First-principles data

1. Mo(NMe2)4 adsorbed on diamond(100)-(2×1), with one H on each dimer atom, molecular adsorbate, areal density 0.99 nm⁻²: r2SCAN+rVV10 shortest non-bonded adsorbate C to surface H distance 2.62 Å
2. amorphous SiCN:H with a hydrogen content of 21 at.% (simulation cell Si46N32C26H28), one H2O molecule, bottleneck in one glass cell, saddle-point geometry, ring composition 9 Si + 4 C + 5 N, center-to-nearest-atom distance 1.68 Å in the unperturbed host, shortest contact r(H···N) = 1.52 Å: r2SCAN+rVV10 (remark: the glass is a bond-switching model; for the intact gas, which may also react with the glass) QTAIM charge of the molecule -0.08 e, bond length (maximum over the molecule's bonds) 1.005 Å, maximum atomic displacement of the glass 0.42 Å, host strain energy 0.53 eV
3. reaction AlH(N(CH3)2)2* → Al(N(CH3)2)2* + H* on Al-terminated Al3Ta(110): rev-vdW-DF2 (remark: this method puts whole depositions too far uphill) reaction energy at infinite separation of the adsorbed species 0.78 eV
4. molybdenite (MoS2) (space group P63/mmc), titanium-carbon pair (Ti_Mo–C_S), 2H polytype, at the measured lattice, charge -1, Cs symmetry, atom: the defect's C, with 2 Mo, 1 Ti and 1 S as neighbours: r2SCAN Einstein wavenumber ν̃_E in the stiffest direction with the remaining atoms held fixed 614 cm⁻¹, Einstein wavenumber along the intermediate principal axis (all other atoms fixed) 597 cm⁻¹, lowest principal Einstein frequency of the atom with the rest of the lattice held fixed 426 cm⁻¹
5. H-transfer step from adsorbed CH2CHCHO to the Cu(111) surface, CH2CHCHO* → CHCHCHO* + H*: rev-vdW-DF2 dTS(C-H), breaking bond 1.67 Å, rigid-slab imaginary frequency at the first-order saddle point, given as a positive number 992 cm⁻¹, net Bader charge of the adsorbate at the transition state -0.74 e, zero-point energy contribution to the forward activation barrier -0.17 eV
6. clean TiN(100), C atom (bonded to H and 2 C, and to Ti of the surface; one of 2 alike) of intact adsorbed benzaldehyde, at a coverage of 0.86/nm²: PBEsol ΔSCF on r2SCAN+rVV10 geometries (remark: not checked against measurements) core-level C 1s binding-energy shift (relative to C bonded to H and 2 C in gaseous benzaldehyde, 1.39 and 1.39 Å from its heavy neighbours, after adding the adsorbate-free surface's work function) -3.75 eV
7. InGaZnO4 with an amorphous structure, O atom (bonded to 2 In and 1 Ga; 2.98 Å from the defect) at an O vacancy holding one H (charge +1; as H on metal; the missing O was bonded to 2 In and 1 Ga; nearest metals Ga at 1.8 Å, In at 2.2 Å, In at 3.0 Å, Ga at 3.7 Å and Ga at 3.7 Å): r2SCAN (remark: not checked against measurements; a learned potential made the glass; without the cell's charged background, about 0.2 eV higher per unit of positive charge; with the core hole its sign may differ) initial-state O 1s core-level shift (CLS) from the mean O binding energy in the defect-free film 0.18 eV, initial-state contribution to the O 1s binding energy shift, referenced to the same atom with no defect present 0.07 eV
8. the reaction CNH* → CN* + H* on Si-terminated ZrSi2(021) (axes c < a < b): RPBE//rev-vdW-DF2 transition-state energy relative to the adsorbed reactant 0.54 eV
9. amorphous Al2O3 with 7.2 OH/nm², reaction Hf(MeCp)2Me2 → Hf(MeCp)2Me* + Me* (Hf(MeCp)2Me2 = dimethylbis(methylcyclopentadienyl)hafnium), 2.22 nm² surface unit cell, gas-phase pressure of 10 Pa: transition-state theory on optB88-vdW//r2SCAN+rVV10 (remark: r2SCAN+rVV10 missed its lab check on sticking probabilities; a lower path may exist; includes a surface proton's move; one patch of a glass that a learned potential made; the slab has a lower form; with estimated vibrations) log10(k/s⁻¹) from the adsorbed state at 250 °C 1.0
10. amorphous SiO2 with 4.1 OH/nm², reaction O-H* + RuCpEt(CO)2 → O-Ru(C5H5)(CO)2* + C2H6 (RuCpEt(CO)2 = dicarbonyl(cyclopentadienyl)(ethyl)ruthenium), 1.45 nm² surface unit cell, gas-phase pressure of 10 Pa: transition-state theory on optB88-vdW//r2SCAN+rVV10 (remark: not checked against measurements; one patch of a glass that a learned potential made; the slab has a lower form) log10 of the rate coefficient for desorption of the gaseous product in s⁻¹ at 250 °C 12.7
11. reactant complex of the gas-phase reaction Al(CH3CH(CH3)O)(CH3)2 + cyclo[OSiH2OSiH2OSiH2] → Al(OSiH2OSiH2OSiH2CH3)(CH3CH(CH3)O)(CH3), singlet; second reactant: a molecular model of a siloxane ring of three Si; surface modeled: silica: ωB97X-D3(BJ) entropy relative to the separated reactants at 298 K and 1 bar -199.7 J/(mol K), O···Si separation in the additional bonding contact between the reactants 1.92 Å, Mayer bond order of the additional O–Si bond between the two reactants 0.54, sum of Hirshfeld charges on the atoms of the first reactant 0.05 e
12. a-InGaZnO (In:Ga:Zn = 10:1:1), O atom (bonded to 2 In and 1 Ga; 2.97 Å from the defect) at interstitial H (charge -1; as H on metal; nearest metals In at 1.9 Å, In at 2.3 Å, In at 2.9 Å, Ga at 3.1 Å and Ga at 3.4 Å): r2SCAN (remark: not checked against measurements; a learned potential made the glass; usually not the lowest form at this charge; without the cell's charged background, about 0.2 eV higher per unit of positive charge; with the core hole its sign may differ) initial-state O 1s core-level shift (CLS) from the mean O binding energy in the defect-free film 0.80 eV, initial-state contribution to the O 1s binding energy shift, referenced to the same atom with no defect present -0.06 eV
13. free pair of neutral tungsten and osmium atoms, lowest state found, referenced to the free atoms: scalar-relativistic PBE0 (remark: not checked against measurements) potential energy of interaction with the atoms 0.45 Å apart 7413.2 eV, potential energy of interaction with the atoms 0.5 Å apart 5211.1 eV, potential energy of interaction with the atoms 0.6 Å apart 2626.7 eV, potential energy of interaction with the atoms 0.7 Å apart 1422.3 eV, potential energy of interaction with the atoms 0.8 Å apart 804.4 eV, potential energy of interaction with the atoms 0.9 Å apart 466.5 eV
14. first-order saddle point along the gas-phase silylation pathway from GeCl4 + SiH4 to GeCl3SiH3 + HCl, on the singlet potential energy surface: ωB97X-D3(BJ) r_H–Cl (forming bond) 1.71 Å, Mayer bond order of the developing hydrogen–chlorine bond 0.30
15. SiH2(NHtBu)2 adsorbed on bare rutile SnO2(110), coverage 0.58 per nm², intact: rev-vdW-DF2//r2SCAN+rVV10 (remark: not checked against measurements; depends on the slab's thickness; at best metastable, as a reacted form is lower in r2SCAN+rVV10) adsorption energy E_ads (negative = exothermic) -2.19 eV
16. polar orthorhombic (Pca21) Hf0.5Zr0.5O2 with Ge on 6.25% of the cation sites, (111) film, in-plane biaxial strain -2%, a single quasi-random Hf15Zr15Ge2O64 configuration: PBEsol (remark: not checked against measurements) a 5.228 Å, lattice parameter b 4.976 Å, c-axis lattice parameter 5.012 Å
17. wurtzite GaN (space group P63mc), B on Ga's site next to a vacancy of Ga, charge -1, spin 1, about C1 symmetry, nucleus: Ga with 4 N at 1.92 to 1.95 Å, 3.98 Å from the atom with the most spin: r2SCAN on HSE06 geometries (remark: the isotropic part lacks core polarization; in a test radical the isotropic part was over 25% off the all-electron value) gallium-69 contact hyperfine constant -48.9 MHz, dipolar hyperfine coupling T(⁶⁹Ga) (A∥ = A_iso + 2T) 1.50 MHz
18. CNH_ads → NH_ads + C_ads on Ni2Si(100) (δ phase, Ni surface termination, Miller indices for b < a < c): r2SCAN+rVV10//rev-vdW-DF2 (remark: not checked against measurements) reaction energy at infinite separation of the adsorbed species 0.69 eV
19. amorphous ternary oxide containing indium and zinc in a mole ratio of 5 to 1, O atom (bonded to 1 In and 2 Zn at 1.86 to 2.04 Å), sample 2, generated by quenching, no defect introduced: HSE06 on r2SCAN geometries (remark: such values missed their lab check; a learned potential made the glass) ¹⁷O quadrupole coupling C_Q (eQV_zz/h) 5.19 MHz
20. the gas-phase ion-pair formation e⁻ + Hdmap → CH2NMe2⁺ + CH3CHOH⁻ + e⁻, parent molecule: 1-dimethylamino-2-propanol: PBE0-D3(BJ)//ωB97X-D3(BJ) (remark: not checked against measurements) thermodynamic threshold energy at 0 K 9.29 eV
21. the reaction TaCp(CO)4(g) + 2 SiH4(g) → TaSi2(s) + 5/3 CH3CHCH2(g) + 4 CO(g) + 3/2 H2(g): ωB97M(2) with measured sublimation enthalpies and rev-vdW-DF2's formation energy of the solid (remark: the same calculation in ωB97M-V missed its lab check) reaction enthalpy at 298 K 0.10 eV
22. surface-bound Al(N(CH3)2)F2 on CoAl (110), Al/Co-terminated: rev-vdW-DF2 (remark: this method missed its lab check on binding energies) Gibbs free energy change on adsorption (harmonic) at 200 °C and 10 Pa -0.81 eV, Gibbs free energy change on adsorption (harmonic) at 300 °C and 10 Pa -0.52 eV, Gibbs free energy change on adsorption (harmonic) at 400 °C and 10 Pa -0.24 eV
23. wurtzite AlN (space group P63mc), phosphorus substitutional on aluminum (P_Al), -1 charge state, S = 1/2, symmetry close to Cs: DD-PBE0 on HSE06 geometries (remark: this charge is never the stable one) total aluminum spin population 0.14 electrons, total nitrogen spin population 0.36 electrons, total phosphorus spin population 0.50 electrons
24. Sc at the Σ3 [1-10] symmetric tilt grain boundary with (111) boundary plane in bcc Mo, Mo-site substitution, solute areal density 1.45 nm⁻²: PBEsol + Landauer transport (remark: the same calculation in r2SCAN missed its lab check on pure metals' clean boundaries; may not be converged) solute-induced increase in specific grain boundary resistance 0 fΩ m², ASR (area-specific resistance) 0.773 fΩ m², average probability of electron reflection 49.2 %, area-normalized Landauer conductance 0.6366 ×10¹⁵ S/m²
25. Hf0.5Zr0.5O2, polar orthorhombic Pca21 structure, O sublattice 3.12% vacant with no charge compensation, (111) film, in-plane biaxial strain -2%, a single quasi-random Hf16Zr16O62 configuration: LDA (remark: not checked against measurements) mean static k value at fixed strain 21.8, static dielectric constant perpendicular to the film plane at constant strain 22.8, one third of the trace of the optical dielectric tensor 5.85, εa at fixed strain (static, long axis) 19.5, b-axis static k value at fixed strain 23.4, static dielectric constant parallel to the polarization axis c at constant strain 22.5
26. Si-terminated CoSi2(111) slab with one Ag atom substituted for Si in its uppermost atomic plane: r2SCAN+rVV10 on rescaled rev-vdW-DF2 geometries (remark: the same calculation in rev-vdW-DF2 missed its lab check on pure metals; the thin clean slab is slightly more stable with its upper planes slid) substitutional formation energy E_form (Ag supplied by solid silver, Si removed to solid silicon) 1.53 eV, segregation energy relative to the equivalent site 6.1 Å below the surface (negative if this site is favored) -1.02 eV
27. diamond cubic Si (space group Fd-3m), In on Si's site: HSE06 (remark: may be too deep; not checked against measurements) (0/1−) CTL above the VBM 0.33 eV, (0/1−) CTL below the CBM 0.81 eV; vs observed: Si (Fd-3m): defect level above the valence band = 0.16 eV (for In, deep acceptor), defect level above the valence band = 0.16 eV (for In, 300 K, acceptor)
28. Ir(111) (clean surface), surface Ir atom (bonded to 9 Ir, and to C of the adsorbate; 0.2 Å above the adsorbate-free surface's top heavy atom; one of 2 alike) beside reacted W(CO)6 (split into C4O4W (on Ir) and 2 × CO (on Ir)), at a coverage of 0.98/nm²: r2SCAN ΔSCF on r2SCAN+rVV10 geometries (remark: its lab check passed, but had no case like this; other products may be lower) Ir 4f7/2 core-electron binding energy (CEBE) from EF on a scale anchored to one measured line 61.01 eV, Ir 4f7/2 chemical shift referenced to the substrate's own Ir 4f7/2 line 0.20 eV, initial-state contribution to the Ir 4f7/2 core-level shift relative to the substrate peak -0.12 eV, relaxation contribution to the Ir 4f7/2 chemical shift with respect to the substrate peak 0.32 eV
29. Ge–Si oxidation by H2O2(aq) in SiGe modeled as the Ge(SiH3)(OH)2-SiH3 cluster, 3 additional explicit water molecules, 1 M etchant, stepwise oxidation, alternative to the lowest pathway found: PBE0-D3(BJ)/SMD//B3LYP-D4 (remark: this method missed its lab check; ωB97M-V's barriers for Ge and SiGe are far above those from measured etch rates) largest free energy barrier at 25 °C measured from the reactants or any preceding minimum 84.3 kJ/mol
30. Ru (space group P63/mmc), (10-15) surface, outer planes as cut: Ru/Ru/Ru/Ru at depths of 0.0/0.1/0.8/0.9 Å: RPBE//rev-vdW-DF2 (remark: not checked against measurements) work function 4.41 eV; vs observed: Ru (hexagonal close packed, P63/mmc): work function = 4.71 eV
31. gas-phase ion-pair formation e⁻ + InMe(tBu) → In(tBu)⁺ + CH3⁻ + e⁻: PBE0-D3(BJ)//ωB97X-D3(BJ) (remark: not checked against measurements) thermodynamic threshold energy at 0 K 7.53 eV
32. amorphous solid Mo65P35, melt-quenched, frozen ions: PBEsol + Kubo-Greenwood (remark: the same calculation in r2SCAN missed its lab check on glasses; a learned potential made the glass) residual electrical resistivity ρ_res 148 μΩ-cm